At the r²SCAN+rVV10 level, a Mo atom occupying a Co lattice site (Mo_Co) in Heusler FeCo2Ge (Fm-3m) (1 of 16 replaced) shows a density of states within about 0.4 eV of the Fermi energy of 0.238 states/eV per atom, a spin polarization near EF of 51.18 %, a total magnetic moment per cell of 45 μ_B and a maximum atom-resolved spin moment of 3.135 μ_B.

According to PBEsol, neutral antisite Ga on the As sublattice (Ga_As) in rhombohedral Ga2NAs (R3m) (cell size N_atoms = 28) has a density of states within about 0.4 eV of the Fermi energy of 0.177 states/eV per atom.

According to LDA, trigonal Ti2CuAl3 (P3m1) has a density of states within about 0.4 eV of the Fermi energy of 0.726 states/eV per atom.

According to OFR2, trigonal Ti3NiS6 (P-31c) has a density of states within about 0.4 eV of the Fermi energy of 0.450 states/eV per atom.